Simulation summary

According to DFT-HSE06, MoNiAs (space group P6̄2m) (remark: doubtful: it includes the strain energy of another functional's geometry) has a formation energy of -0.3 eV atom⁻¹.

At the PET-OMat-S (machine-learned potential) level, BaInSnH (space group P3m1) shows a formation energy of -0.5 eV atom⁻¹.

According to DFT-PBEsol, Zn₄STe₃ (space group P4̄3m) has a formation energy of -0.5 eV atom⁻¹.

At the DFT (LDA) level, Mo₃Cr (space group P4/mmm) (remark: doubtful: it includes the strain energy of another functional's geometry) shows a formation energy of 0.1 eV atom⁻¹.

According to SCAN+rVV10, TiPt (space group P4/mmm) (remark: doubtful: it includes the strain energy of another functional's geometry) has a formation energy of -1.2 eV atom⁻¹.

At the DFT-HSE06 level, Sc5SiSe4 (space group I4/m) (remark: doubtful: it includes the strain energy of another functional's geometry) shows a formation energy of -1.6 eV atom⁻¹.

At the SevenNet-l3i5 (machine-learned potential) level, Ga2Sn4BiAs (space group I-4) shows a formation energy of 0.1 eV atom⁻¹.

At the DFT-r2SCAN level, chromous bromide (space group P4₂/mnm) shows a formation energy of -1.1 eV atom⁻¹. Measurements on CrBr2 (monoclinic, C2/m) find a formation enthalpy of -72.2 kcal/mol, or -1.04 eV/atom (298 K).